DFT results

Compound	Space group	Theory	Shear modulus G [GPa]	Modulus of elasticity [GPa]
ordered Ba0.5Sr0.5MgTaN3	Pmmn, orthorhombic	DFT-PBEsol	60	156
Dy5Lu3Os2Al2	F-43m, cubic	DFT (r2SCAN)	26	70
RaO	P63/mmc	DFT (r2SCAN)	11	32
MgZn8As2Se4S2	Imm2, orthorhombic	r²SCAN+rVV10	31	81
KNaGe2O3	R32, rhombohedral	DFT (r2SCAN)	27	66
WB2O6	Pmn21	DFT (r2SCAN)	27	59
CsGa3Th3Te3	P-31m	DFT (r2SCAN)	20	52
HfNi4Zn	F-43m, cubic	DFT (r2SCAN)	82	215
RaHfN2	I-42d, tetragonal	DFT (r2SCAN)	32	85
Nb4WSi3	I4/mcm, tetragonal	DFT (r2SCAN)	130	326
Ni2Cu5Sn6Sb2	P-3m1, trigonal	DFT (r2SCAN)	38	100
Sr8CoMn7Se8O48	P312, trigonal	r²SCAN+U	59	152
InS (indium monosulfide)	Cm, monoclinic	DFT-PBEsol	14	34
RbCuHfS3	Cmcm, orthorhombic	DFT (r2SCAN)	30	73
La2ThScNi3Cu	Pmm2, orthorhombic	DFT (r2SCAN)	21	56
Ba8Bi3SbSe2	C2, monoclinic	DFT (r2SCAN)	15	39